Calculated properties

At the HSE06 level, tantalum(IV) sulfide (R-3m) shows a density of states within about 0.4 eV of the Fermi level of 0.364 states/eV per atom.